[r²SCAN] sodium strontium mercury fluoride (Na2SrHgF8) [#10]: calculated minimum direct energy gap = 0.17 eV, calculated energy gap including spin-orbit interaction = 0.09 eV
[HSE] C10H18MnN2O8 [#14]: calculated band-gap energy = 3.96 eV
[r²SCAN+rVV10 shifted to the HSE06 gap] potassium holmium bismuth telluride (K4Ho3BiTe8) [#166]: refractive index extrapolated to infinite wavelength = 2.66, electronic dielectric constant = 7.06, n(589 nm) = 3.03, long-wavelength birefringence = 0.234, Δn(589 nm) = 0.441, direct absorption onset at α = 1 μm⁻¹ = 2.42 eV
[r²SCAN+U] potassium indium plutonium oxide (K4InPu3O12) [#2]: 6d orbital population per Pu atom (occupied states) = 1.6, DOS-weighted average of E − E_VBM over occupied Pu 6d states = -3.40 eV, 5f orbital population per Pu atom (occupied states) = 4.7, DOS-weighted average of E − E_VBM over occupied Pu 5f states = -1.93 eV, 2p orbital population per O atom (occupied states) = 4.6, DOS-weighted average of E − E_VBM over occupied O 2p states = -2.42 eV